When α-KrF2 (at 1.5 GPa) is calculated with DD-RSH-CAM, the calculated minimum vertical band gap is 8.741 eV.
We ran HSE06 on TiNb2Cd (P42/mmc) and found that its average volume per atom is 18 Å3/atom.
We ran HSE06 on Cs2LiAgBr2Cl2 (Pmm2) and found that its strong optical absorption onset E_onset at 10 μm⁻¹ is 5.555 eV, its R(589 nm) is 8.033 %, its n(589 nm) is 1.791, its extinction coefficient at 589 nm is 0.000, its n(193 nm) is 2.087 and its extinction coefficient at 193 nm is 0.188.
When cubic perovskite KYbF3 (Pm-3m) is calculated with SevenNet-l3i5 (machine-learned potential), the wavenumber of the lowest-lying optical phonon at the Brillouin zone centre (negative if imaginary) is -28.26 cm-1.
We ran optB88-vdW on intermetallic TaTiCo3Cu (R3m) (+2.4% uniaxial deformation along [0001]) and found that its DOS near EF (about ±0.2 eV) is 1.363 states/eV per atom.
When the sodium gadolinium selenide NaGdSe2 (R-3m) is calculated with PBEsol, the bulk modulus B0 is 40 GPa.
We ran LDA on U2PN2 (P-3m1) and found that its E_form is -1.5 eV per atom.
We ran TPSSh on wurtzite GaAs and found that its calculated energy gap is 1.2 eV. When GaAs (sphalerite, F-43m) is measured, the band gap is 1.42 eV (298 K).
When Cu3AgGa2Al2Te8 (C2) (+0.8% isotropic strain within the (001) plane) is calculated with r²SCAN, the average volume per atom is 28 Å3/atom.
When Hf3GeO (Cmcm) (+2.4% uniaxial deformation along [100]) is calculated with LDA (VWN), the calculated energy gap is 0.0 eV.
When In3AlP2Sb2 (Cm) is calculated with r²SCAN, the E_form is -0.3 eV per atom.
We ran CAM-B3LYP on Cd2Mn2SSe3 (P1) (+2.4% uniaxial strain along [001], other dimensions held) and found that its magnetization M is 0.0 μ_B/atom.
When Cl (Cmce) (+2.25% uniaxial deformation along [100]) is calculated with QSGW, the calculated minimum vertical band gap is 7.520 eV.
We ran EAM (force field) on Ti3Co5 (P4/mmm) and found that its wavenumber of the lowest-lying optical phonon at the Brillouin zone centre (negative if imaginary) is 99.20 cm-1.
We ran SCAN on NaLaZr2O6 (P4/mmm) (remark: doubtful) and found that its electron effective mass m* is 0.61 m_e.
When Al2B4N3As3 (Amm2) is calculated with rVV10, the average volume per atom is 15 Å3/atom.